According to TPSS, cubic perovskite AlBiO3 [Pm-3m] (remark: doubtful) has a hole effective mass (harmonic mean over directions) of 1.208 m_0. At the PBE0@PBE level, orthorhombic Se2Si [Ibam] (biaxially strained by +1.5% in the (100) plane) shows a calculated largest Eg near the Fermi energy of 3.184 eV and a calculated HOMO-LUMO energy gap ΔEHL of 3.184 eV. Experimentally, unstrained Se2Si (phase not stated) has a band gap of 2.4 eV. According to PBE+D3(BJ), MoS2Se2W [Cm] has a me* of 0.55 m_0. According to PBEsol, the neutral point defect V(N) (next to 3 Al and 1 In) in AlIn2N3 [P3m1] (24-site supercell) (remark: doubtful) has a total spin moment per cell of 0.189 μB and a largest on-site spin moment of 0.008 μB. According to PBE, the AlKMo2O8(10-10) surface [P-3m1] (thickness t = 4.9 Å) has a mean NN distance of 1.804 Å, a slab thickness between the outermost nuclei of 6.907 Å and a smallest interatomic separation of 1.680 Å. At the PBE level, the (010) surface of SnSiO4 [Cmmm] (9.8 Å film) shows an electron affinity of 5.79 eV. According to LDA, AlGa3N4 [P-43m] has a calculated largest Eg near the Fermi energy of 2.475 eV and a calculated HOMO-LUMO energy gap ΔEHL of 2.475 eV. Experimentally, Al0.25Ga0.75N (alloy, amorphous) has an optical gap of 4.1 eV (film, from transmission cutoff near 300 nm, UV-visible transmission). According to r2SCAN, the point defect Mg(Ti) (site 2 of 2) in HfSi8TaTi2 [Pm] (1 of 4 replaced) has a substitution energy E_sub of 2.48 eV. At the PBE level, the CoNiSi2(010) surface [Pmc21] (thickness t = 11.7 Å) shows a surface energy of 2.91 J m-2. According to r2SCAN, the MoNW(110) surface [P2/m] (thickness t = 9.9 Å) has a surface energy of 2.47 J m-2. At the PET-OMat-S (machine-learned potential) level, the (001) surface of CoPtNi [P2/m] (12.8 Å film) shows a surface energy of 1.42 J m-2. At the r2SCAN level, the (110) surface of Ag2Cu2Al [I4mm] (8.4 Å film) shows a vacuum work function of 4.58 eV. According to PBE, the W(111) surface (thickness t = 6.4 Å) has a vacuum work function of 4.06 eV. When the (111) surface of W (Im-3m) is measured, the work function is 4.41 eV (bcc, (111) face). At the GLLB-SC level, In2SSe [P3m1] shows a hole effective mass (harmonic mean over directions) of 0.260 m_0. According to PBEsol, the Al2AsSb(11-20) surface [R3m] (thickness t = 10.5 Å) has an electron affinity of 4.58 eV. At the PBEsol level, AgTe2Y [P-421m] shows a calculated minimum vertical band gap of 0.844 eV.